crystal  symmetry  method  ΔE_f [eV atom⁻¹]  experiment
Zn2Ru4NbGe  P4/mmm  GGA-PBEsol  -0.24  -
K2HfNbO6  Fm-3m  GGA-PBEsol  -2.64  -
GaP  P42/mnm  GGA-PBEsol  -0.32  GaP (F-43m): formation enthalpy = -103.8 kJ/mol, or -0.5379 eV/atom (from red phosphorus)
In2HfY2  Immm  r²SCAN  -0.35  -